First-principles data

formula	space group	functional	net magnetic moment μ [μ_B/atom]
Co6B2As	Immm	r2SCAN	0.82